First-principles data

CH<sub>3</sub>C(O)CC(CH)O(ads) → CH<sub>2</sub>C(O)CC(CH)O(ads) + H(ads) on the Ir(211) surface was studied in harmonic transition-state theory on r2SCAN+rVV10//rev-vdW-DF2 (remark: the same calculation in rev-vdW-DF2 missed its lab check on barriers), where its log10 of the rate constant of the forward reaction in s⁻¹ at 200 °C equals 6.6, its log10 of the rate constant of the forward reaction in s⁻¹ at 300 °C equals 7.6, its log10 of the rate constant of the forward reaction in s⁻¹ at 400 °C equals 8.3 and its log₁₀(k_−1/s⁻¹), reverse step, per site with θ = 1 for each reacting adsorbate, T = 300 °C equals 3.0.
Within harmonic transition-state theory on r2SCAN+rVV10//rev-vdW-DF2, CHNH(ads) → HCN(ads) + H(ads) on the Mo(321) surface (remark: the same calculation in rev-vdW-DF2 missed its lab check on barriers) is found to have a log10 of the rate constant of the forward reaction in s⁻¹ at 200 °C of 1.7, a log10 of the rate constant of the forward reaction in s⁻¹ at 300 °C of 3.7, a log10 of the rate constant of the forward reaction in s⁻¹ at 400 °C of 5.1 and a log₁₀(k_−1/s⁻¹), reverse step, per site with θ = 1 for each reacting adsorbate, T = 300 °C of -5.0.
Within harmonic transition-state theory on r2SCAN+rVV10//rev-vdW-DF2, the reaction Ti(NH2)I2* + H* → Ti(NH2)I* + HI* on N/Ti-terminated TiN(100) (remark: the same calculation in rev-vdW-DF2 missed its lab check on barriers; only an estimate, as no saddle converged) is found to have a log₁₀(k<sub>1</sub>/s⁻¹), forward step, per site with θ = 1 for each adsorbed reactant, T = 200 °C of -8.9, a log₁₀(k<sub>1</sub>/s⁻¹), forward step, per site with θ = 1 for each adsorbed reactant, T = 300 °C of -4.8, a log₁₀(k<sub>1</sub>/s⁻¹), forward step, per site with θ = 1 for each adsorbed reactant, T = 400 °C of -1.9 and a log₁₀(k_−1/s⁻¹), reverse step, per site with θ = 1 for each reacting adsorbate, T = 300 °C of 13.1.
the reaction NH3* + O* → NH2* + OH* on Co/Si-terminated CoSi2(110) was studied in harmonic transition-state theory on optB88-vdW//rev-vdW-DF2 (remark: the same calculation in rev-vdW-DF2 missed its lab check on barriers; the saddle has no imaginary mode on a rigid slab), where its log₁₀(k<sub>1</sub>/s⁻¹), forward step, per site with θ = 1 for each adsorbed reactant, T = 200 °C equals 3.7, its log₁₀(k<sub>1</sub>/s⁻¹), forward step, per site with θ = 1 for each adsorbed reactant, T = 300 °C equals 5.2, its log₁₀(k<sub>1</sub>/s⁻¹), forward step, per site with θ = 1 for each adsorbed reactant, T = 400 °C equals 6.3 and its log₁₀(k_−1/s⁻¹), reverse step, per site with θ = 1 for each reacting adsorbate, T = 300 °C equals 8.6.
the surface reaction AlClI<sub>3</sub>_ads → AlI<sub>3</sub>_ads + Cl_ads on RhAl(110), Al/Rh termination was studied in harmonic transition-state theory on RPBE//rev-vdW-DF2 (remark: only an estimate, as no saddle converged; further bonds break past the saddle), where its log10 of the rate constant of the forward reaction in s⁻¹ at 200 °C equals 3.4, its log10 of the rate constant of the forward reaction in s⁻¹ at 300 °C equals 5.1, its log10 of the rate constant of the forward reaction in s⁻¹ at 400 °C equals 6.3 and its log₁₀(k_−1/s⁻¹), reverse step, per site with θ = 1 for each reacting adsorbate, T = 300 °C equals 3.2.
the reaction Ni(dmap)* + H* → Ni* + Hdmap* on Ni/Si-terminated NiSi(111) (Hdmap: 1-dimethylamino-2-propanol, dmap: 1-dimethylamino-2-propoxide) was studied in harmonic transition-state theory on rev-vdW-DF2 (remark: this method missed its lab check on barriers; the saddle is only one stage's, and another may be higher; a much lower path may exist; DFT didn't follow the whole path), where its log₁₀(k<sub>1</sub>/s⁻¹), forward step, per site with θ = 1 for each adsorbed reactant, T = 200 °C equals -11.9, its log₁₀(k<sub>1</sub>/s⁻¹), forward step, per site with θ = 1 for each adsorbed reactant, T = 300 °C equals -7.4, its log₁₀(k<sub>1</sub>/s⁻¹), forward step, per site with θ = 1 for each adsorbed reactant, T = 400 °C equals -4.3 and its log₁₀(k_−1/s⁻¹), reverse step, per site with θ = 1 for each reacting adsorbate, T = 300 °C equals 7.7.
the reaction SiH3Cl* → SiH2Cl* + H* on Ru/Si-terminated CsCl-type RuSi(110) was studied in harmonic transition-state theory on rev-vdW-DF2 (remark: this method missed its lab check on barriers; it probably has a faster way to split), where its log10 of the rate constant of the forward reaction in s⁻¹ at 200 °C equals 10.4, its log10 of the rate constant of the forward reaction in s⁻¹ at 300 °C equals 10.9, its log10 of the rate constant of the forward reaction in s⁻¹ at 400 °C equals 11.3, its log₁₀(k_−1/s⁻¹), reverse step, per site with θ = 1 for each reacting adsorbate, T = 300 °C equals 10.3 and its log₁₀ of the surface reaction probability per collision from the gas phase at 300 °C equals 0.0.
the surface reaction SiClI* → SiCl* + I* on the Si-terminated PtSi(011) surface (axes b < a < c) was studied in harmonic transition-state theory on r2SCAN+rVV10//rev-vdW-DF2 (remark: the same calculation in rev-vdW-DF2 missed its lab check on barriers), where its log10 of the rate constant of the forward reaction in s⁻¹ at 200 °C equals 12.0, its log10 of the rate constant of the forward reaction in s⁻¹ at 300 °C equals 12.1, its log10 of the rate constant of the forward reaction in s⁻¹ at 400 °C equals 12.2 and its log₁₀(k_−1/s⁻¹), reverse step, per site with θ = 1 for each reacting adsorbate, T = 300 °C equals 6.5.
Within harmonic transition-state theory on rev-vdW-DF2, the reaction HI* → H* + I* on Ru(0001) precovered with 5.9 I per nm² (1.02 nm² cell) (remark: this method missed its lab check on clean surfaces' barriers; the saddle is mainly another motion than the bond's breaking) is found to have a log10 of the rate constant of the forward reaction in s⁻¹ at 200 °C of 11.4, a log10 of the rate constant of the forward reaction in s⁻¹ at 300 °C of 11.8, a log10 of the rate constant of the forward reaction in s⁻¹ at 400 °C of 12.0 and a log₁₀(k_−1/s⁻¹), reverse step, per site with θ = 1 for each reacting adsorbate, T = 300 °C of 2.3.
Within harmonic transition-state theory on RPBE//rev-vdW-DF2, the conversion of adsorbed CH<sub>3</sub>CH(CH<sub>3</sub>)NC(CH<sub>3</sub>)O and adsorbed oxygen into adsorbed CH<sub>3</sub>CH(CH<sub>2</sub>)NC(CH<sub>3</sub>)O and adsorbed OH on Co(0001) is found to have a log₁₀(k<sub>1</sub>/s⁻¹), forward step, per site with θ = 1 for each adsorbed reactant, T = 200 °C of -3.7, a log₁₀(k<sub>1</sub>/s⁻¹), forward step, per site with θ = 1 for each adsorbed reactant, T = 300 °C of -0.8, a log₁₀(k<sub>1</sub>/s⁻¹), forward step, per site with θ = 1 for each adsorbed reactant, T = 400 °C of 1.2 and a log₁₀(k_−1/s⁻¹), reverse step, per site with θ = 1 for each reacting adsorbate, T = 300 °C of 4.2.
the surface reaction SiHI* → SiH* + I* on the Si-terminated IrSi(011) surface (axes b < a < c) was studied in harmonic transition-state theory on r2SCAN+rVV10//rev-vdW-DF2 (remark: the same calculation in rev-vdW-DF2 missed its lab check on barriers), where its log10 of the rate constant of the forward reaction in s⁻¹ at 200 °C equals 8.3, its log10 of the rate constant of the forward reaction in s⁻¹ at 300 °C equals 9.1, its log10 of the rate constant of the forward reaction in s⁻¹ at 400 °C equals 9.7 and its log₁₀(k_−1/s⁻¹), reverse step, per site with θ = 1 for each reacting adsorbate, T = 300 °C equals 9.8.
the reaction CH3NCCH2* → CH3NC* + CH2* on Si-terminated MnP-type RhSi(011) (axes b < a < c) was studied in harmonic transition-state theory on RPBE//rev-vdW-DF2, where its log10 of the rate constant of the forward reaction in s⁻¹ at 200 °C equals -1.2, its log10 of the rate constant of the forward reaction in s⁻¹ at 300 °C equals 1.3, its log10 of the rate constant of the forward reaction in s⁻¹ at 400 °C equals 3.1, its log₁₀(k_−1/s⁻¹), reverse step, per site with θ = 1 for each reacting adsorbate, T = 300 °C equals 8.5 and its log₁₀ of the surface reaction probability per collision from the gas phase at 300 °C equals -7.3.
the step with initial state cyclo[C(CH<sub>2</sub>CH<sub>3</sub>)(O)CHCHCHCH]* and final state CH<sub>3</sub>CH<sub>2</sub>C(O)CHCHCHCH* on Rh (111) was studied in harmonic transition-state theory on optB88-vdW//rev-vdW-DF2 (remark: the same calculation in rev-vdW-DF2 missed its lab check on barriers), where its log10 of the rate constant of the forward reaction in s⁻¹ at 200 °C equals 7.2, its log10 of the rate constant of the forward reaction in s⁻¹ at 300 °C equals 8.3, its log10 of the rate constant of the forward reaction in s⁻¹ at 400 °C equals 9.1 and its log10 of the reverse rate coefficient in s⁻¹ at 300 °C equals 4.0.
the reaction Ru(CH3NC(CH3)NCH2)(Me-amd)(CO)2* → Ru(Me-amd)(CO)2* + CH3NC(CH3)NCH2* on Al-terminated RuAl(100) (Me-amd: N,N'-dimethylacetamidinate) was studied in harmonic transition-state theory on r2SCAN+rVV10//rev-vdW-DF2 (remark: the same calculation in rev-vdW-DF2 missed its lab check on barriers), where its log10 of the rate constant of the forward reaction in s⁻¹ at 200 °C equals 11.1, its log10 of the rate constant of the forward reaction in s⁻¹ at 300 °C equals 11.4, its log10 of the rate constant of the forward reaction in s⁻¹ at 400 °C equals 11.7 and its log₁₀(k_−1/s⁻¹), reverse step, per site with θ = 1 for each reacting adsorbate, T = 300 °C equals -0.7.
Within harmonic transition-state theory on r2SCAN+rVV10//rev-vdW-DF2, the reaction NH3* + I* → NH2* + HI* on Si-terminated ZrSi2(021) (axes c < a < b) (remark: the same calculation in rev-vdW-DF2 missed its lab check on barriers) is found to have a log₁₀(k<sub>1</sub>/s⁻¹), forward step, per site with θ = 1 for each adsorbed reactant, T = 200 °C of -1.3, a log₁₀(k<sub>1</sub>/s⁻¹), forward step, per site with θ = 1 for each adsorbed reactant, T = 300 °C of 1.2, a log₁₀(k<sub>1</sub>/s⁻¹), forward step, per site with θ = 1 for each adsorbed reactant, T = 400 °C of 2.9 and a log₁₀(k_−1/s⁻¹), reverse step, per site with θ = 1 for each reacting adsorbate, T = 300 °C of 8.3.
Within harmonic transition-state theory on RPBE//rev-vdW-DF2, the reaction CH3C(C)CH3* → CH3C(C)CH2* + H* on W(110) is found to have a log10 of the rate constant of the forward reaction in s⁻¹ at 200 °C of 7.1, a log10 of the rate constant of the forward reaction in s⁻¹ at 300 °C of 8.0, a log10 of the rate constant of the forward reaction in s⁻¹ at 400 °C of 8.7 and a log₁₀(k_−1/s⁻¹), reverse step, per site with θ = 1 for each reacting adsorbate, T = 300 °C of 3.1.
Within harmonic transition-state theory on optB88-vdW//rev-vdW-DF2, the reaction Ni(CH2CHCH2)(Cp)* → Ni(Cp)* + CH2CHCH2* on Ni(111) (remark: the same calculation in rev-vdW-DF2 missed its lab check on barriers; the path may rise further; only an estimate, as no saddle converged) is found to have a log10 of the rate constant of the forward reaction in s⁻¹ at 200 °C of 5.7, a log10 of the rate constant of the forward reaction in s⁻¹ at 300 °C of 6.8, a log10 of the rate constant of the forward reaction in s⁻¹ at 400 °C of 7.5, a log₁₀(k_−1/s⁻¹), reverse step, per site with θ = 1 for each reacting adsorbate, T = 300 °C of -6.2 and a log₁₀ of the surface reaction probability per collision from the gas phase at 300 °C of -1.2.
Within harmonic transition-state theory on RPBE//rev-vdW-DF2, CH<sub>2</sub>N* → CH<sub>2</sub>* + N* on the Si/Ti-terminated C54-TiSi<sub>2</sub>(131) surface (lattice parameters a < b < c) is found to have a log10 of the rate constant of the forward reaction in s⁻¹ at 200 °C of -1.6, a log10 of the rate constant of the forward reaction in s⁻¹ at 300 °C of 1.0, a log10 of the rate constant of the forward reaction in s⁻¹ at 400 °C of 2.8 and a log₁₀(k_−1/s⁻¹), reverse step, per site with θ = 1 for each reacting adsorbate, T = 300 °C of -4.1.
Within harmonic transition-state theory on RPBE//rev-vdW-DF2, the reaction C2H4* → 2 CH2* on Mo/N-terminated β-Mo2N(001) is found to have a log10 of the rate constant of the forward reaction in s⁻¹ at 200 °C of -1.0, a log10 of the rate constant of the forward reaction in s⁻¹ at 300 °C of 1.5, a log10 of the rate constant of the forward reaction in s⁻¹ at 400 °C of 3.3, a log₁₀(k_−1/s⁻¹), reverse step, per site with θ = 1 for each reacting adsorbate, T = 300 °C of 0.9 and a log₁₀ of the surface reaction probability per collision from the gas phase at 300 °C of -10.6.
the dissociation of adsorbed Ta(NH<sub>3</sub>)Br<sub>3</sub> to adsorbed TaBr<sub>3</sub> and NH<sub>3</sub> on N-terminated ε-TaN(10-11) was studied in harmonic transition-state theory on rev-vdW-DF2 (remark: this method missed its lab check on barriers), where its log10 of the rate constant of the forward reaction in s⁻¹ at 200 °C equals 5.0, its log10 of the rate constant of the forward reaction in s⁻¹ at 300 °C equals 6.6, its log10 of the rate constant of the forward reaction in s⁻¹ at 400 °C equals 7.7 and its log₁₀(k_−1/s⁻¹), reverse step, per site with θ = 1 for each reacting adsorbate, T = 300 °C equals 2.4.
Within harmonic transition-state theory on r2SCAN+rVV10//rev-vdW-DF2, SiF* + H* → HF* + Si* on the silicon-terminated (112) surface of tetragonal WSi<sub>2</sub> (remark: the same calculation in rev-vdW-DF2 missed its lab check on barriers; the surface itself rearranges) is found to have a log₁₀(k<sub>1</sub>/s⁻¹), forward step, per site with θ = 1 for each adsorbed reactant, T = 200 °C of -11.8, a log₁₀(k<sub>1</sub>/s⁻¹), forward step, per site with θ = 1 for each adsorbed reactant, T = 300 °C of -7.4 and a log₁₀(k<sub>1</sub>/s⁻¹), forward step, per site with θ = 1 for each adsorbed reactant, T = 400 °C of -4.3.
Within harmonic transition-state theory on RPBE//rev-vdW-DF2, the surface reaction SiH<sub>3</sub>CH<sub>3</sub>_ads → SiH<sub>2</sub>CH<sub>3</sub>_ads + H_ads on CoSi(100), Co/Si termination (remark: it probably has a faster way to split) is found to have a log10 of the rate constant of the forward reaction in s⁻¹ at 200 °C of 11.3, a log10 of the rate constant of the forward reaction in s⁻¹ at 300 °C of 11.7, a log10 of the rate constant of the forward reaction in s⁻¹ at 400 °C of 12.0, a log₁₀(k_−1/s⁻¹), reverse step, per site with θ = 1 for each reacting adsorbate, T = 300 °C of 10.1 and a log₁₀ of the surface reaction probability per collision from the gas phase at 300 °C of -0.6.
SiIN(CH<sub>3</sub>)<sub>2</sub>* → N(CH<sub>3</sub>)<sub>2</sub>* + SiI* on Si-terminated TaSi<sub>2</sub>(10-12) was studied in harmonic transition-state theory on r2SCAN+rVV10//rev-vdW-DF2 (remark: the same calculation in rev-vdW-DF2 missed its lab check on barriers), where its log10 of the rate constant of the forward reaction in s⁻¹ at 200 °C equals 9.1, its log10 of the rate constant of the forward reaction in s⁻¹ at 300 °C equals 9.9, its log10 of the rate constant of the forward reaction in s⁻¹ at 400 °C equals 10.4 and its log₁₀(k_−1/s⁻¹), reverse step, per site with θ = 1 for each reacting adsorbate, T = 300 °C equals 7.4.
Within harmonic transition-state theory on optB88-vdW//rev-vdW-DF2, CH<sub>2</sub>CH* → C<sub>2</sub>H<sub>2</sub>* + H* on the Si-terminated Mo<sub>3</sub>Si(110) surface (remark: the same calculation in rev-vdW-DF2 missed its lab check on barriers) is found to have a log10 of the rate constant of the forward reaction in s⁻¹ at 200 °C of 6.0, a log10 of the rate constant of the forward reaction in s⁻¹ at 300 °C of 7.2, a log10 of the rate constant of the forward reaction in s⁻¹ at 400 °C of 8.1 and a log₁₀(k_−1/s⁻¹), reverse step, per site with θ = 1 for each reacting adsorbate, T = 300 °C of 10.2.
Within harmonic transition-state theory on RPBE//rev-vdW-DF2, the surface reaction NH<sub>2</sub>(ads) + O(ads) → NH(ads) + OH(ads) on Al/Ni-terminated NiAl(110) (remark: a lower minimum lies just before the saddle) is found to have a log₁₀(k<sub>1</sub>/s⁻¹), forward step, per site with θ = 1 for each adsorbed reactant, T = 200 °C of 1.9, a log₁₀(k<sub>1</sub>/s⁻¹), forward step, per site with θ = 1 for each adsorbed reactant, T = 300 °C of 3.9 and a log₁₀(k<sub>1</sub>/s⁻¹), forward step, per site with θ = 1 for each adsorbed reactant, T = 400 °C of 5.2.
the surface reaction B2* → 2 B* over the Al-terminated (110) plane of Al<sub>3</sub>Ti was studied in harmonic transition-state theory on r2SCAN+rVV10//rev-vdW-DF2 (remark: the same calculation in rev-vdW-DF2 missed its lab check on barriers; the saddle has no imaginary mode on a rigid slab; a lower path, on which other bonds change too, may exist), where its log10 of the rate constant of the forward reaction in s⁻¹ at 200 °C equals -12.4, its log10 of the rate constant of the forward reaction in s⁻¹ at 300 °C equals -7.8 and its log10 of the rate constant of the forward reaction in s⁻¹ at 400 °C equals -4.7.
Within harmonic transition-state theory on optB88-vdW//rev-vdW-DF2, hydrogen transfer from adsorbed SiH<sub>3</sub>N(C(CH<sub>3</sub>)(NCH<sub>3</sub>))(CH<sub>3</sub>) to the Si-terminated (111) face of NiSi<sub>2</sub> (forming SiH<sub>2</sub>N(C(CH<sub>3</sub>)(NCH<sub>3</sub>))(CH<sub>3</sub>)* + H*) (remark: the same calculation in rev-vdW-DF2 missed its lab check on barriers; it probably has a faster way to split) is found to have a log10 of the rate constant of the forward reaction in s⁻¹ at 200 °C of 11.3, a log10 of the rate constant of the forward reaction in s⁻¹ at 300 °C of 11.5, a log10 of the rate constant of the forward reaction in s⁻¹ at 400 °C of 11.7, a log₁₀(k_−1/s⁻¹), reverse step, per site with θ = 1 for each reacting adsorbate, T = 300 °C of 4.9 and a log₁₀ of the surface reaction probability per collision from the gas phase at 300 °C of 0.0.
the reaction PCH3* → CH3* + P* on Al-terminated θ-CuAl2(001) was studied in harmonic transition-state theory on RPBE//rev-vdW-DF2, where its log10 of the rate constant of the forward reaction in s⁻¹ at 200 °C equals 0.1, its log10 of the rate constant of the forward reaction in s⁻¹ at 300 °C equals 2.4, its log10 of the rate constant of the forward reaction in s⁻¹ at 400 °C equals 3.9 and its log₁₀(k_−1/s⁻¹), reverse step, per site with θ = 1 for each reacting adsorbate, T = 300 °C equals -2.6.
Within harmonic transition-state theory on RPBE//rev-vdW-DF2, loss of one H atom from adsorbed CHNH to the surface, forming HCN* and H*, on Si-terminated MoSi<sub>2</sub>(112) in the tetragonal phase is found to have a log10 of the rate constant of the forward reaction in s⁻¹ at 200 °C of 4.7, a log10 of the rate constant of the forward reaction in s⁻¹ at 300 °C of 6.2 and a log10 of the rate constant of the forward reaction in s⁻¹ at 400 °C of 7.3.